LDA predicts that monoclinic GeCSi10 (Cm, no. 8) (remark: doubtful: it includes the strain energy of another functional's geometry) has an excess enthalpy over a mechanical mixture of C2/m GeSi5 and C2/m CSi5 of -75.74 meV/atom.